DFT results

Compound; Space group; Theory; Remark; Enthalpy of formation [eV atom⁻¹]
Mg2Cd2SeTe3; Amm2; PBEsol+D3(BJ); doubtful: it includes the strain energy of another functional's geometry; -0.56
RuIr4; I4/m; PET-OMAD-S (machine-learned potential); -; -0.01
Sc2Cu4AlGa5; Cmmm; optB86b-vdW; doubtful: it includes the strain energy of another functional's geometry; -0.29
YIr4Ga6; I-42m; DFT (r2SCAN); -; -0.58
Ca4H7F; P-43m; r2SCAN+rVV10; doubtful: it includes the strain energy of another functional's geometry; -1.11
CsKHgTe; P4222; DFT (r2SCAN); -; -0.92
InAl4As3Sb2; Cm; SCAN; doubtful: it includes the strain energy of another functional's geometry; -0.38
ordered Hf0.6Zr0.4C; I4/mmm; vdW-DF3-opt1; doubtful: it includes the strain energy of another functional's geometry; -1.04